Computed values

Task: estimate the r²SCAN+U result for Ba3Fe3TaSi2O14 (space group P321).
Answer: elastic modulus c11 131 GPa, elastic modulus c12 63.4 GPa, elastic modulus c13 72.5 GPa, elastic modulus c33 165 GPa, elastic modulus c44 49.6 GPa and elastic modulus c14 7.0 GPa